HSE06 on r2SCAN geometries run on InGaZnO₄ quenched into the amorphous state at 3 K ps⁻¹, Ga atom (bonded to 5 O; 3.75 Å from the defect) at an O vacancy (charge +2; the missing O was bonded to 3 In; nearest metals In at 1.9 Å, In at 2.3 Å, In at 2.3 Å, Ga at 3.0 Å and Ga at 3.5 Å) (remark: such values missed their lab check; a learned potential made the glass) finished: ⁷¹Ga C_Q = 6.6 MHz